{"formula": "MnCuKF6", "sg": "I4/mmm", "xc": "r2SCAN+U", "formation enthalpy [eV/atom]": -2.5}
{"formula": "MoNbC2", "sg": "R-3m", "xc": "PBE", "formation enthalpy [eV/atom]": -0.2}